First-principles data

| crystal | space group | functional | result |
|---|---|---|---|
| CrTiGeC | P-3m1, trigonal | DFT-r2SCAN | second-order elastic constant C11 294 GPa; second-order elastic constant C12 93.5 GPa; second-order elastic constant C13 94.8 GPa; second-order elastic constant C33 275 GPa; second-order elastic constant C44 108 GPa; second-order elastic constant C14 -8.5 GPa |
| Al3Rh2Mn | P4/mmm, tetragonal | DFT-r2SCAN | second-order elastic constant C11 301 GPa; second-order elastic constant C12 73.0 GPa; second-order elastic constant C13 116 GPa; second-order elastic constant C33 197 GPa; second-order elastic constant C44 127 GPa; second-order elastic constant C66 112 GPa |